Simulation summary

1. V₆AuSn [Pm3̄]: r2SCAN with spin–orbit coupling magnetocrystalline anisotropy energy per unit volume -0.58 MJ/m³, MCA energy -0.073 meV per magnetic atom